formula; space group; case; method; remark; result
H_i defect in amorphous In-Hf oxide, cation ratio In:Hf = 5:1; -; q = -1, hydroxyl, d(O–In) = 2.14, 2.38 Å, d(O–Hf) = 2.27 Å, d(H···O) = 1.6 Å to the next O; r2SCAN meta-GGA; "a learned potential made the glass; this method's wavenumbers just missed their lab check"; "harmonic O–H stretch wavenumber 3031 cm-1; R_O-H 0.999 angstrom; q_Bader(H) 0.61 e"
platinum; Fm-3m, #225; Ti substituting for Pt at the (111) coherent twin boundary; PBEsol on r2SCAN geometries; "not checked against measurements; the reference site may not be converged"; "E_seg at the site nearest the fault plane, negative for binding -0.007 eV; segregation energy at the lowest-energy site near the fault (negative = bound) -0.033 eV"
ZB gallium arsenide; -; nearest-neighbor Ga_As–C_As pair, charge 0, spin 1/2, about Cs symmetry, nucleus: Ga with 1 Ga at 2.38 Å and 3 As at 2.45 to 2.47 Å, 2.38 Å from the atom with the most spin; PBEsol on HSE06 geometries; "probably depends on the cell's size; rough, as it's sensitive to the k-mesh; the isotropic part lacks core polarization"; "isotropic hf interaction constant a of ⁶⁹Ga -41.9 MHz; anisotropic part (A∥ − a_iso)/2 of the ⁶⁹Ga hyperfine interaction -0.68 MHz"
interstitial H near the interfaces of the Hf0.5Zr0.5O2/SiO2 stack on Si(001); -; 3.1 Å into the amorphous Hf0.5Zr0.5O2 from interface 2, the first interface of SiO2 with Hf0.5Zr0.5O2, bonded to 1 O at charge +1, bonded to 2 Hf + 1 Zr at charge -1; HSE06 hybrid DFT; "one site in one model; one charge is only metastable; the glass itself may hold the carrier; the H stays a proton, with its electrons on the stack's own atoms; this method missed its lab check"; "(+1/0) charge transition level above the Si VBM 1.56 eV; energy from the +1/0 defect level up to the conduction band minimum of silicon -0.43 eV; Fermi level above the amorphous SiO2 VBM at which charge states +1 and 0 have equal formation energy 5.03 eV; trap depth below the conduction band of amorphous SiO2, +1/0 transition 2.44 eV; Fermi level above the amorphous Hf0.5Zr0.5O2 VBM at which charge states +1 and 0 have equal formation energy 4.71 eV; trap depth below the conduction band of amorphous Hf0.5Zr0.5O2, +1/0 transition 0.60 eV"
HfO2/SiO2 on Si(001); -; "O vacancy (charge 0; 1.6 Å into the amorphous HfO2 from the SiO2/HfO2 interface nearest the channel's upper face; nearest its centre are O at 1.4 Å, O at 1.6 Å and Hf at 2.0 Å) in a stack"; PBEsol on HSE06 geometries; "atoms' shifts narrowly missed their lab check; one small model of the interface; atoms move off their sites; the defect has rebonded away from its first site"; "defect-induced initial-state ΔEB(O 1s) for one atom at a distance of 1.4 Å from the defect center 0.03 eV; defect-induced initial-state ΔEB(O 1s) for one atom at a distance of 1.6 Å from the defect center -0.51 eV; defect-induced initial-state ΔEB(Hf 4f) for one atom at a distance of 2.0 Å from the defect center -0.35 eV; defect-induced initial-state ΔEB(O 1s) for one atom at a distance of 2.5 Å from the defect center -0.68 eV; defect-induced initial-state ΔEB(Hf 4f) for one atom at a distance of 2.5 Å from the defect center -0.58 eV; defect-induced initial-state ΔEB(Hf 4f) for one atom at a distance of 2.6 Å from the defect center -0.30 eV"
bare θ-TaN(0001), ending in Ta; -; ordered monolayer of the phosphonic acid C6H7O3P (R-PO(OH)2 → RPO3H* + ½ H2, R = phenyl), 3.84 molecules per nm², 2 per cell; optB88-vdW on rev-vdW-DF2 geometries; "this kind of calculation missed its lab check; such changes were mostly too negative; noisy by about 0.05 eV; not every molecule is bonded to the surface; a ring has leant over, and binds through its carbons; a proton has passed between the heads, so the equation gives their average form"; work function shift ΔΦ on coating -0.25 eV
gas-phase protolysis Mo(CH2CHCH2)Cp(CO)2 + HBr → MoCpBr(CO)2 + CH3CHCH2; -; -; transition-state theory with Eckart tunneling on ωB97M-V//ωB97X-D3(BJ); this method missed its lab check on rates; "log10(k∞/cm³ molecule⁻¹ s⁻¹) at 100 °C -21.9; log10(k∞/cm³ molecule⁻¹ s⁻¹) at 200 °C -20.2; log10(k∞/cm³ molecule⁻¹ s⁻¹) at 300 °C -19.0; log10(k∞/cm³ molecule⁻¹ s⁻¹) at 400 °C -18.1"
unsupported (101) nanosheet comprising 8 cationic layers of orthorhombic Pca21-HfO2; -; polar axis along c, 3 O replaced by NH on each surface per 36 Å² cell; LDA on r2SCAN+rVV10 geometries; "not checked against measurements; includes the effect of the field from its faces' net charge; the bare film is only metastable; it may have no barrier to the lower form; only metastable"; substitution energy relative to the clean slab, per O replaced by NH, with NH3 as reactant and H2O as by-product (negative if exothermic) 0.872 eV
ZrSi2; Cmcm; Ca on Si's site, the lowest of the inequivalent sites, rich limits set by the pure elements or spontaneous vacancies, ignoring other compounds; optB86b-vdW on r2SCAN geometries; not checked against measurements; "Ca impurity formation energy in the Zr-rich limit, referenced to bulk Ca 0.98 eV; Ca impurity formation energy in the Si-rich limit, referenced to bulk Ca 1.98 eV"
Al2SbAs; P-4m2, #115; Ge_As defect, ordered alloy, under the most favorable growth conditions for the defect, Δμ_Ge = 0 eV and Δμ_As = -1.22 eV relative to the elemental phases; r2SCAN+rVV10 with HSE06 band edges; not checked against measurements; "formation energy (charge 0, Fermi level at VBM) 0.87 eV; formation energy (charge -1, Fermi level at VBM) 0.98 eV; formation energy for EF in the middle of the band gap 0.32 eV"
amorphous SiO2 with a surface F coverage of 4.1 nm⁻²; -; etch step (*O)2SiF2 + CF3(g) → (*O)SiF2(CF3) + *O• (CF3• breaking the Si-O back bond, from the Si side), starting coordination of one Si at the site: 2 F at 1.56, 1.58 Å + 2 O at 1.60, 1.61 Å, scissile bond 1.61 Å, A_cell = 1.45 nm²; HSE06-D3(BJ)//r2SCAN+rVV10 with a ωB97M-V cluster correction; "not checked against measurements; one patch of a glass that a learned potential made; one site of one small amorphous model; the surface is metastable, as it has a lower form"; energy of adsorption before reaction (negative = favourable) -0.22 eV
wurtzite Al0.67Sc0.33N(0001) capacitor with short-circuited Mo(110) electrodes; -; 8 cation planes thick, ordered alloy with zigzag chains of the rarer cation, bcc Mo strained to fit the film, abrupt single-domain model, with Nb in place of the metal of the electrode's first plane at its top interface, polarized toward the top interface, at the interface that the polarization points away from; r2SCAN+rVV10; not checked against measurements; "out-of-plane separation Δz between the film's outermost cations and the electrode's terminating plane 2.55 angstrom; first-layer buckling of the electrode 0.29 angstrom; net charge of the nearer electrode half by Bader partitioning, normalised to interface area 3.39 e/nm²; average Bader charge of the film's outermost N atoms -2.01 e; height of the film's outermost N atom relative to its last cation plane 0.86 angstrom"
β-Si3N4 (0001) with surface densities of 6.0 nm⁻² for OH and 6.0 nm⁻² for NH; -; "Cl atom (bonded to Al; accepting an H bond from N, accepting 2 H bonds from O) of intact adsorbed AlMe2Cl, adsorbate coverage of 0.67 per nm²"; r2SCAN on r2SCAN+rVV10 geometries; "the surface is metastable, as it has a lower form; a bond of the surface opens"; "ground-state q_Bader(Cl) -0.82 e; Bader atomic charge q(Cl) in the core-hole final state, hole charge counted -0.01 e; adsorbate's uptake of Bader electrons in response to core ionisation (overstates the charge transfer) 0.11"
amorphous In-Ga-Zn-O (In:Ga:Zn = 1:4:1); -; "O atom (bonded to 2 In and 2 Ga; 2.76 Å from the defect) at an O vacancy holding one H (charge +1; as H on metal; the missing O was bonded to 1 In and 3 Ga; nearest metals Ga at 1.9 Å, Ga at 2.1 Å, Ga at 2.5 Å, In at 2.5 Å and Ga at 3.2 Å)"; r2SCAN meta-GGA; "such values missed their lab check; a learned potential made the glass"; "¹⁷O quadrupole coupling constant (C_Q) 3.51 MHz; asymmetry ηQ of the quadrupole coupling tensor 0.83"
amorphous Ga-Zn oxide (Ga:Zn = 5:1); -; Ga atom (bonded to 5 O at 1.83 to 2.08 Å), defect-free, quenched sample 3; r2SCAN meta-GGA; "such values missed their lab check; a learned potential made the glass"; "nuclear quadrupole coupling constant C_Q of ⁷¹Ga 23.7 MHz; asymmetry ηQ of the quadrupole coupling tensor 0.26"
aqueous cleavage of the Si-Si bond of SiH(OSiH3)2-SiH3 (a cluster model of silicon's native oxide) by HF with H3O⁺; -; 3 more waters included explicitly, 1 mol dm⁻³ etchant with its components already associated, proceeds associatively; ωB97M-V/C-PCM//B3LYP-D4; this method missed its lab check; "Gibbs free energy barrier at 25 °C (largest rise from the reactants or any preceding minimum) 146.0 kJ mol⁻¹; log10 of the Eyring rate constant per bond (s⁻¹) at 25 °C and 1 M preassociated etchant -12.8"